{"formula": "orthorhombic Y3Co3Sn", "sg": "No. 63", "xc": "r2SCAN meta-GGA", "remark": "doubtful: two programs disagree under PBEsol", "magnetic moment [μ_B/atom]": 0.34}